compound  case  theory  remark  result
Si0.5Ge0.5(100) surface with OH on the Si atom and H on the Ge atom of every dimer, on alternating sides of the dimer row  etch step (*Ge)(*GeH)(*Si)Si(OH) + HF(g) + HF(g) → (*Ge)(*Si)SiF(OH) + *GeH2 + HF(g) (HF breaking the Si-Ge dimer bond, with a second HF as the proton's relay), silicon atom with starting bonds of 1.66 Å to oxygen, 2.36 Å to silicon and 2.40 and 2.46 Å to germanium, losing the 2.46 Å bond, 1.22 nm² simulation cell  r²SCAN+rVV10  this method missed its lab check on barriers; a higher saddle may lie on the way; one random arrangement of the alloy  activation energy Ea with respect to the adsorbed reactant state 1.54 eV
amorphous SiO2 with 4.1 Si-CH3 per nm²  etch step (*O)2Si(CH3)2 + HF(g) + H2O(g) → (*O)2SiF(CH3) + CH4(g) + H2O(g) (HF replacing CH3, with H2O as the proton's relay), at the Si that starts bonded to O at 1.64, O at 1.65, C at 1.84 and C at 1.85 Å, whose 1.85 Å bond breaks, 1.45 nm² cell  r²SCAN+rVV10  this method missed its lab check on barriers; may include the release of crowding strain; one patch of a glass that a learned potential made; one site of one small amorphous model  activation energy Ea with respect to the adsorbed reactant state 2.06 eV
silicon (100) surface in the 2×1 reconstruction with one hydrogen atom at each end of every dimer  etch step H2O2(g) → H2O (near the surface, with no covalent bond to it) + O (on the site's neighbour Si and a further Si), with the surface's Si-Si parted (the first reaction of H2O2 near the Si-Si back bond of (*Si)2(*SiH)SiH; biaxially strained by -2%), simulation box with 1.14 nm² in-plane area  HSE06-D3(BJ)//r²SCAN+rVV10  r2SCAN+rVV10 missed its lab check on barriers; another bond may react more easily  activation energy Ea with respect to the adsorbed reactant state 1.21 eV; energy of the transition state with respect to the infinitely separated reactants 0.97 eV; overall Ea (max. rise from any state to a later state) 1.21 eV
amorphous Ta2O5 with 4.7×10¹⁴ OH/cm²  reaction O-Ta(NMe2)4* + H2O → O-Ta(NMe2)3(OH)* + HNMe2 (co-reactant's ligand exchange; following O-H* + Ta(NMe2)5 → O-Ta(NMe2)4* + HNMe2; the grafted Ta is bonded to one O and one OH of the surface), slab model with a 1.27 nm² lateral cell  rev-vdW-DF2//r²SCAN+rVV10  r2SCAN+rVV10 missed its lab check on barriers; a barrierless path may exist; one patch of a glass that a learned potential made  energy barrier measured from the adsorbed state 0.00 eV; ETS − E(separated reactants) -0.06 eV; energy barrier of the reverse surface reaction, from adsorbed products 0.69 eV
amorphous InGaZnO4 slab with an areal density of 6.9 OH per nm²  etch step *Zn + *OH + HF(g) → *Zn-F + H2O(g) (HF turning OH into H2O, with its F going to Zn), periodic surface cell, 1.16 nm² in area  HSE06-D3(BJ)//r²SCAN+rVV10  not checked against measurements; one patch of a glass that a learned potential made; the saddle covers only part of the step; the surface is metastable, as it has a lower form  energy barrier from the adsorbed state 0.07 eV; ETS − E_separated reactants -0.87 eV; transition-state energy relative to the adsorbed products 0.33 eV
otherwise H-passivated C(110) diamond surface  reaction H(g) + F* → HF(g) (abstraction by a radical) at a surface C atom, adjacent C-H group, surface supercell of 1.07 nm²  ωB97M-V//r²SCAN+rVV10  r2SCAN+rVV10 missed its lab check on barriers  energy barrier measured from the adsorbed state 1.00 eV; ETS − E(separated reactants) 1.02 eV; energy barrier of the reverse surface reaction, from adsorbed products 2.09 eV; maximum uphill energy along the full pathway through desorption, from any state to any later one 1.02 eV
fluorinated (-111) surface of monoclinic HfO2 with 18.3 F atoms per nm²  ligand transfer F* + SiCl(CH3)3 → Cl* + SiF(CH3)3, which hands Cl to a top Hf atom (originally bonded to 5 F and 3 O), periodic surface cell, 1.31 nm² in area  RPBE//r²SCAN+rVV10  r2SCAN+rVV10 missed its lab check on barriers; a lower path may exist; a surface atom is also pulled from its site; the starting site has a lower form; the surface is metastable, as it has a lower form  energy barrier from the adsorbed state 1.76 eV; ETS − E_separated reactants 2.12 eV; transition-state energy relative to the adsorbed products 1.60 eV; effective activation energy Ea,eff (largest uphill climb from any state to a later one, desorption included) 2.12 eV
pristine GaSb(110)  etch step HF(g) → F (on 1 Ga) + H (on 1 Sb) (HF splitting its H-F bond, starting over Ga and Sb), simulation box with 1.58 nm² in-plane area  r²SCAN+rVV10  not checked against measurements  activation energy Ea with respect to the adsorbed reactant state 0.50 eV; energy of the transition state with respect to the infinitely separated reactants 0.04 eV; backward barrier 0.51 eV
β-Si3N4(0001) with 6.0 NH2 and 6.0 NH per nm²  reaction N-H* + W(NtBu)2(NMe2)2 → N-W(NtBu)(NHtBu)(NMe2)2* (addition across a double bond), 1.50 nm² cell  RPBE//r²SCAN+rVV10  not checked against measurements  reaction barrier with respect to the adsorbed initial state 3.18 eV; barrier height measured from the separated reactants 3.74 eV; reverse activation barrier Ea,r 0.90 eV; overall reaction barrier, taken as the largest uphill energy difference from any earlier to any later state 3.74 eV
a-Zn2SiO4  reaction Si-O + NH3 → Si-NH2 + H-O of one molecule with one Si-O bond, one scissile bond (1.63 Å, chosen for a low TS), attacked Si center bound to 4 O, leaving-group O to 1 Si and 2 Zn at 112° and 141° to the scissile bond  PBE0-D3(BJ) on r²SCAN+rVV10 geometries  barely checked against measurements; a learned potential made the glass; other bonds change too; probably about 0.2 eV too low, to judge by coupled cluster on molecules; the search is unsure in glasses with a metal; includes the molecule's move from another atom, where it may react more easily; the attacked bond doesn't fully break  activation energy Ea from the lowest-energy pre-reaction state at the bond 1.50 eV
amorphous hydrogenated silicon with 10 at.% hydrogen content (simulated as H12Si108)  reaction Si-H + HBr → Si-Br + H2 of one molecule with one Si-H bond, 2 typical bonds, averaged  r²SCAN+rVV10  barely checked against measurements; a learned potential made the glass; probably about 0.2 eV too low, to judge by coupled cluster on molecules; the molecule may have easier ways to react  activation energy Ea from the lowest-energy pre-reaction state at the bond 0.11 eV
LiF(100)  ligand transfer F* + AlF(CH3)2 → CH3* + AlF2(CH3), which hands CH3 to a top Li atom (originally bonded to 5 F), 1.18 nm² cell  ωB97M-V//r²SCAN+rVV10  r2SCAN+rVV10 missed its lab check on barriers; no saddle was found  energy barrier from the adsorbed state 3.09 eV
bare Ti-terminated TiN(111)  etch step SF6(g) → 6 F (each on 3 Ti) + S (on 3 Ti) (SF6 breaking its S-F bond), periodic surface cell, 0.93 nm² in area  r²SCAN+rVV10  not checked against measurements; no saddle was found; r2SCAN+rVV10's magnetism here may be an artefact  Ea from the initial state of the path 0.00 eV
bare Ge(100) with asymmetric dimers in a p(2×2) arrangement  reaction ZrCp(NMe2)3 → Zr(C5H5)(NMe2)2* + NMe2* (dissociative adsorption), slab model with a 1.28 nm² lateral cell  RPBE//r²SCAN+rVV10  r2SCAN+rVV10 missed its lab check on barriers; a higher saddle may lie on the way; the saddle covers only a later part of the step  activation barrier relative to the start of the reaction pathway -0.05 eV; ETS − E(separated reactants) 0.40 eV; energetic span of the reaction path (largest rise from any state to a later one) 0.45 eV
amorphous Al2O3 with 7.2 OH per nm²  reaction O-H* + AlMe3 → O-AlMe2* + CH4 (first ligand exchange), 1.11 nm² cell  r²SCAN+rVV10  this method missed its lab check on barriers; one patch of a glass that a learned potential made  energy barrier measured from the adsorbed state 0.34 eV; ETS − E(separated reactants) -1.53 eV; energy barrier of the reverse surface reaction, from adsorbed products 2.05 eV
hydroxylated hexagonal La2O3(0001), with 10.0 OH per nm²  reaction O-H* + TaCl5 → O-TaCl4* + HCl (first ligand exchange), 1.20 nm² cell  RPBE//r²SCAN+rVV10  r2SCAN+rVV10 missed its lab check on barriers; a higher saddle may lie on the way; other bonds change too; the saddle covers only a later part of the step; the saddle may be that of another motion  energy barrier measured from the adsorbed state 0.86 eV; maximum uphill energy along the full pathway through desorption, from any state to any later one 0.86 eV
H-passivated AlN(0001), except at the reaction site  reaction InCH3(g) + NH2* → NH(InH(CH3))* (insertion in a surface bond) at a surface Al atom, H on 3 of every 4 surface atoms, including a neighbouring Al, 1.00 nm² slab cell  r²SCAN+rVV10  not checked against measurements; a higher saddle may lie on the way; a lower path may exist; the path was followed in a higher electronic state; the surface rearranged as it relaxed  energy barrier measured from the adsorbed state 2.95 eV; ETS − E(separated reactants) 0.39 eV; reverse activation barrier Ea(rev) 1.91 eV
(0001)-oriented 4H-SiC in which every outermost silicon atom carries one hydrogen atom  etch step (*C)3Si• + HF(g) → (*C)3SiF + H(g) (the dangling bond taking F from HF), simulation box with 0.98 nm² in-plane area  HSE06-D3(BJ)//r²SCAN+rVV10 with a ωB97M-V cluster correction  r2SCAN+rVV10 missed its lab check on barriers; a lower path may exist; on the hexagonally stacked one of this polytype's two terraces; semilocal DFT tends to lower or remove radicals' barriers  activation energy Ea with respect to the adsorbed reactant state 0.92 eV; energy of the transition state with respect to the infinitely separated reactants 0.80 eV
otherwise H-terminated Ge(001)-(2×1)  reaction SiH2Cl2(g) → SiH2Cl* + Cl* (dissociative adsorption; SiH2Cl goes to the Ge atom and Cl to the B atom) at the two atoms of one dimer (bare Ge and bare B), slab model with a 2.56 nm² lateral cell  r²SCAN+rVV10  this method missed its lab check on barriers  energy barrier measured from the adsorbed state 0.46 eV; ETS − E(separated reactants) 0.09 eV; energetic span of the reaction path (largest rise from any state to a later one) 0.46 eV
bare zinc-blende ZnS(110)  etch step CHF3(g) → CHF2 (on 1 S) + F (on 1 Zn) (CHF3 breaking its C-F bond), 1.22 nm² cell  RPBE//r²SCAN+rVV10  not checked against measurements  energy barrier from the adsorbed state 1.87 eV; ETS − E_separated reactants 2.01 eV; barrier height for the reverse reaction 1.08 eV; effective barrier, defined as the largest rise from any state to a later state 2.01 eV
hydroxylated ZrO2 (monoclinic) (-111), 4.5 bridging OH/nm^2  reaction O-H* + O-ZrBr3* → (O)2ZrBr2* + HBr (later ligand exchange; following O-H* + ZrBr4 → O-ZrBr3* + HBr; the grafted Zr is bonded to two O and one OH of the surface), slab model with a 1.33 nm² lateral cell  r²SCAN+rVV10  this method missed its lab check on barriers; may be largely strain; the saddle may be that of another motion  reaction barrier starting from an intermediate, E_act 2.06 eV; barrier for the back reaction out of an intermediate 1.58 eV; maximum uphill energy along the full pathway through desorption, from any state to any later one 2.47 eV
a-Nb2O5  reaction Nb-O + NH3 → Nb-NH2 + H-O of one molecule with one Nb-O bond, representative scissile bond of 2.01 Å, attacked Nb center 5-fold coordinated by O, departing O 3-fold by Nb, angled 105° and 124° from that bond  r²SCAN+rVV10  barely checked against measurements; a learned potential made the glass; other bonds change too; probably about 0.2 eV too low, to judge by coupled cluster on molecules; the search is unsure in glasses with a metal; includes the molecule's move from another atom, where it may react more easily  activation energy Ea from the lowest-energy pre-reaction state at the bond 1.76 eV
fluorinated β-Ga2O3(010) slab with a terminal F density of 2.9 nm⁻² and a bridging F density of 8.7 nm⁻²  etch step *GaF2 + HCl(g) → *GaF2-Cl + H (on 1 O) (HCl splitting its H-Cl bond), at a site with one Ga that starts bonded to F at 1.75, F at 1.99, O at 1.87, O at 1.87 and O at 2.05 Å, 1.37 nm² cell  HSE06-D3(BJ)//r²SCAN+rVV10  not checked against measurements; the surface is metastable, as it has a lower form  activation energy Ea with respect to the adsorbed reactant state 0.52 eV; energy of the transition state with respect to the infinitely separated reactants -0.10 eV; backward barrier 0.54 eV
(11-20)-oriented α-AlF3  ligand transfer F* + AlCl(CH3)2 → CH3* + AlFCl(CH3), which hands CH3 to a top Al atom (originally bonded to 5 F), periodic surface cell, 1.39 nm² in area  ωB97M-V//r²SCAN+rVV10  r2SCAN+rVV10 missed its lab check on barriers; a higher saddle may lie on the way; a lower path may exist  energy barrier from the adsorbed state 0.38 eV; ETS − E_separated reactants -1.90 eV; transition-state energy relative to the adsorbed products 0.64 eV